r2SCAN run on tetragonal Ti5Se4 (I4/m), substitutional cerium impurity at the titanium site (12-fold site), 1 in 15 finished: DOS near E_F (about ±0.4 eV) = 0.684 states/eV per atom